Calculated properties

According to r2SCAN+rVV10, non-crystalline Si0.79Ca0.21OxNy (N/(N+O) = 0.36) (remark: a learned potential made the glass) has a mass density of 2.76 g cm⁻³.